| crystal | theory | remark | n-type SBH [eV] | p-type SBH [eV] |
|---|---|---|---|---|
| Zr5Al3C(0001) [P63/mcm] on top of CaAgAs(10-10) [P-62m] | r²SCAN+rVV10 with HSE06 band edges | this method failed a lab check: a barrier's change between two metals on one substrate | 0.13 | -0.07 |